DFT results

low-density amorphous InGaZnO₄ (5.24 g/cm³), Ga atom (bonded to 4 O; 3.39 Å from the defect) at interstitial H (charge -1; as H on metal; nearest metals Ga at 1.6 Å, Zn at 2.4 Å, Zn at 2.4 Å, Zn at 2.8 Å and In at 3.0 Å) by r²SCAN (remark: such values missed their lab check; a learned potential made the glass; usually not the lowest form at this charge) -> ⁷¹Ga quadrupole coupling constant (C_Q) 8.9 MHz, asymmetry parameter of the nuclear quadrupole interaction 0.14